Calculated properties

Os in P63/mmc, O trapped at a vacancy, O next to 3 Os by r²SCAN (remark: rough, from a coarse k-mesh) -> relaxation volume ΔV_rel 0.0 Å^3
PO* dissociation to O* and P* on the Mo(110) surface by r2SCAN+rVV10//rev-vdW-DF2 (remark: not checked against measurements) -> reaction energy relative to isolated adsorbed species, without coadsorbate interactions -1.97 eV
H-terminated Si(111) (one H per surface Si atom), etch step (*Si)3Si(NH2) + HCl(g) → (*Si)2SiCl(NH2) + *SiH (HCl breaking the Si-Si back bond), simulation box with 1.15 nm² in-plane area by HSE06-D3(BJ)//r2SCAN+rVV10 with a CCSD(T) cluster correction (remark: r2SCAN+rVV10 missed its lab check on barriers; a lower path may exist) -> Ea (from the adsorbed state) 1.84 eV, transition state energy ETS referenced to the free reactants 1.60 eV, reverse barrier 1.52 eV
the gas-phase dissociative ionization e⁻ + Ir(MeCp) → Ir⁺ + MeCp + 2 e⁻ by r2SCAN-D4//ωB97X-D3(BJ) (remark: not checked against measurements; includes a large, rough spin-orbit shift; a ground state's spin is unsure) -> thermochemical reaction threshold ΔE(0 K) 11.84 eV
wet-etch step in which NH3 in water breaks the Si-O bond of the SiO2 cluster model SiF3-OSiH3, 3 additional explicit water molecules, 1 M etchant, associative mechanism by r2SCAN-D4/SMD//B3LYP-D4 (remark: this method missed its lab check; the change with temperature is unreliable) -> log10 of the reaction rate per bond in 1/s from the Eyring equation at 80 °C with 1 M etchant 1.2
the gas-phase ion-pair formation e⁻ + RuCp(CO)2 → RuCp(CO)⁻ + CO⁺ + e⁻ by r2SCAN-D4//ωB97X-D3(BJ) (remark: not checked against measurements) -> thermochemical reaction threshold ΔE(0 K) 15.10 eV
TiN(100) (clean surface), F atom (bonded to Mo; 2.7 Å above the adsorbate-free surface's top heavy atom) of intact adsorbed MoF6, adsorbate coverage of 0.86 per nm² by PBEsol ΔSCF on r2SCAN+rVV10 geometries (remark: not checked against measurements) -> F 1s XPS chemical shift referenced to F bonded to Mo in the free MoF6 molecule after addition of the adsorbate-free surface's work function -6.73 eV
rhodium silicide (Rh2Si) in Pnma, off-center C on the Rh site, Wyckoff 4c site of Rh, shortest interatomic distance 2.39 Å (to Si) by LAK + defect scattering theory (remark: not checked against measurements; a host atom left its site as it relaxed) -> direction-averaged residual resistivity per atomic percent in the dilute limit 90.8 μΩ cm per at.%
elementary step Al(Me-AMD)Cl* → Al(Me-AMD)* + Cl* over the Al–Rh-terminated (110) surface of RhAl, Me-amd: N,N'-dimethylacetamidinate by harmonic transition-state theory on optB88-vdW//rev-vdW-DF2 (remark: the same calculation in rev-vdW-DF2 missed its lab check on barriers) -> log10(kf/s⁻¹) at 200 °C 9.7, log10(kf/s⁻¹) at 300 °C 10.4, log10(kf/s⁻¹) at 400 °C 11.0, log₁₀(k_−1/s⁻¹), reverse step, per site with θ = 1 for each reacting adsorbate, T = 300 °C 10.7
gaseous RuCl2Br2, name: dibromodichlororuthenium by B2GP-PLYP-D3(BJ)//ωB97X-D3(BJ) (remark: not checked against measurements) -> vertical ionization potential 8.95 eV, IE_ad 8.95 eV, adiabatic EA 3.71 eV, anion vertical detachment energy 4.53 eV
clean Ru(0001), reaction Hf(NO3)4 → HfN4O12* (with its ring open) at a full inhibitor layer of acetylacetone (enol) (bound by Hacac → C5H7O2* + ½ H2; 2.5 per nm²), 1.57 nm² of surface per supercell by optB88-vdW//r2SCAN+rVV10 (remark: not checked against measurements; from a constrained structure, not a true saddle; the inhibitors move aside, over an unknown barrier; the top may be a constrained point on the way into the layer) -> ΔETS (vs. separated reactants) -0.38 eV
gas-phase ion-pair formation e⁻ + Ta(NtBu)H3 → TaH3⁻ + NtBu⁺ (rearranged) + e⁻ by ωB97M-V//ωB97X-D3(BJ) (remark: not checked against measurements; unsure, as CCSD(T) disagrees) -> thermochemical reaction threshold ΔE(0 K) 11.66 eV